First-principles data

Q: What does Boltzmann equation in PET-MAD, on a structure that the potential relaxed and DFT didn't give for monoclinic BiCuO₂ [P2₁/c, no. 14] (temperature: 300)?
A: The MLIP-BTE fraction of phonon thermal conductivity arising from intermode tunneling at 300 K is 9.48 %, the four-phonon scattering fraction for heat-carrying phonons at 300 K (BTE, MLIP) is 13.3 %, the thermal-conductivity-weighted median phonon mean free path at 300 K from the BTE with a machine-learning interatomic potential is 15.2 nm, the κ_lat (a axis, 300 K, MLIP-BTE) is 1.70 W/m·K, the lattice thermal conductivity along the b axis at 300 K from the Boltzmann transport equation with a machine-learning potential is 2.26 W/m·K and the lattice contribution to the c-axis thermal conductivity at 300 K from Boltzmann transport theory with a machine learning potential (MLP) is 2.49 W/m·K.

Q: What does HSEsol give for cubic Al₄SnTe₄ [Pa3̄, no. 205]?
A: The formation enthalpy is -0.40 eV atom⁻¹.

Task: estimate the r2SCAN+rVV10 result for Tl2MoS4 [Pnma].
Answer: bulk modulus B 22 GPa

Q: What does r2SCAN give for Fe5AlS8 [F-43m]?
A: The density is 3.75 g cm⁻³, the ΔE vs. competing phases is 50 meV atom⁻¹, the atomization energy per atom is 4.24 eV atom⁻¹ and the electronic density of states at the Fermi level N(EF) is 0.75 per eV per atom.